Simulation summary

formula & space group & case & functional & remark & result \\
\hline
aluminum antimonide & P63/mmc, #194 & biaxially strained by -2% in the (0001) plane & DFT-HSE06 & - & density of states within about 0.2 eV of the Fermi level 0.295 states/eV per atom; mean Fermi velocity 8.143 10⁵ m/s; mean in-plane stress, positive in tension -2.489 GPa \\
CaMgZn2Al & I-4m2, #119 & biaxially strained by -0.75% in the (001) plane & DFT-HSE06 & - & density of states within about 0.2 eV of the Fermi level 0.412 states/eV per atom; energy relative to the unstrained cell 0.625 meV/atom; mean in-plane stress, positive in tension -0.525 GPa \\
tantalum disulfide & R-3m, #166 & - & DFT (LDA) & - & density of states within about 0.2 eV of the Fermi level 0.531 states/eV per atom; mean Fermi velocity 5.021 10⁵ m/s \\
ordered ZrIn0.5Al0.5 & P4/mmm, #123 & - & HISS & - & density of states within about 0.2 eV of the Fermi level 0.467 states/eV per atom; mean Fermi velocity 5.594 10⁵ m/s; shear modulus (Hill average) 63.88 GPa; Young's modulus (Hill average) 159.9 GPa; elastic constant C11 192.5 GPa; elastic constant C12 70.20 GPa \\
CdPdAu6 & I4/mmm, #139 & at 6 GPa & WC & - & density of states within about 0.2 eV of the Fermi level 0.304 states/eV per atom \\
Mg6SiAl & P4/mmm, #123 & - & optB88-vdW & doubtful: the k-mesh, or the interpolation on it, may be too coarse & density of states within about 0.2 eV of the Fermi level 0.411 states/eV per atom \\
TiIrAl4 & Cmmm, #65 & - & DFT (LDA) & - & density of states within about 0.2 eV of the Fermi level 0.707 states/eV per atom \\
Ga4PSb3 & R3m & - & EV93 & - & density of states within about 0.2 eV of the Fermi level 0.032 states/eV per atom \\
yttrium dialuminide & P6/mmm, #191 & biaxially strained by +2% in the (0001) plane & TPSS & - & density of states within about 0.2 eV of the Fermi level 0.402 states/eV per atom; mean Fermi velocity 5.743 10⁵ m/s; mean in-plane stress, positive in tension 2.806 GPa \\
Pt2CuAs & Fm-3m & - & r²SCAN-L & - & density of states within about 0.2 eV of the Fermi level 0.662 states/eV per atom; mean Fermi velocity 4.802 10⁵ m/s \\
SrZnPdGe2 & I-4m2 & - & BLYP & - & density of states within about 0.2 eV of the Fermi level 0.364 states/eV per atom \\
Ta2CSi & Pmn21, #31 & - & BLYP & - & density of states within about 0.2 eV of the Fermi level 0.331 states/eV per atom \\
β1-Cu3Al & Fm-3m & -0.75% uniaxial strain along [111] & r²SCAN+D3(BJ) & - & density of states within about 0.2 eV of the Fermi level 0.251 states/eV per atom; mean Fermi velocity 12.29 10⁵ m/s; energy relative to the unstrained cell 0.648 meV/atom; uniaxial stress, positive in tension -2.429 GPa \\
YHfPdCu & F-43m, #216 & - & DFT-r2SCAN & - & density of states within about 0.2 eV of the Fermi level 0.685 states/eV per atom; mean Fermi velocity 3.905 10⁵ m/s; Drude plasma energy (mean over directions) 4.356 eV; resistivity times mean free path, ρλ (mean over directions) 12.71 10⁻¹⁶ Ω m² \\
ZrAgPdAl & F-43m, #216 & - & DFT-r2SCAN & - & density of states within about 0.2 eV of the Fermi level 0.383 states/eV per atom; mean Fermi velocity 4.972 10⁵ m/s; Drude plasma energy (mean over directions) 3.866 eV; resistivity times mean free path, ρλ (mean over directions) 17.61 10⁻¹⁶ Ω m² \\
NbW4Mo & C2/m, #12 & under uniaxial strain of -3% in the [010] direction & DFT-HSE06 & - & density of states within about 0.2 eV of the Fermi level 0.308 states/eV per atom; energy relative to the unstrained cell 16.87 meV/atom; uniaxial stress, positive in tension -11.24 GPa \\